Calculations on SrPd2AsSb (I4mm, no. 107) with PET-MAD-S 1.6 (machine-learned potential) yield a formation energy of -0.82 eV/atom.

With r²SCAN, we obtain for Ba3HfNb2O9 (P4/mmm) a formation energy of -3.36 eV/atom.

Calculations on ordered In0.75Ga0.25P (Amm2, no. 38) (C2 order) with GGA-PBEsol yield a formation energy of -0.23 eV/atom.

Calculations on hafnium zirconium sulfide (HfZr2S6) (Immm, no. 71) with GGA-PBEsol yield a formation energy of -1.33 eV/atom.

With r²SCAN, we obtain for BaSr2Ge3O9 (P4/mmm, no. 123) a formation energy of -2.44 eV/atom.

Calculations on CdGeP2 (R3m, no. 160) with r2SCAN+rVV10 (remark: doubtful: it includes the strain energy of another functional's geometry) yield a formation energy of 0.02 eV/atom. Measurements on CdGeP2 (I-42d) find a formation enthalpy of -0.252 eV/atom.

Calculations on lead bismuth tantalum oxide (Pb2BiTaO6) (P4/mmm, no. 123) with GGA-PBE yield a formation energy of -1.47 eV/atom.

Calculations on an isolated sheet of ordered ZrSe1.75S0.25 with GGA-PBEsol yield a formation energy of -1.21 eV/atom.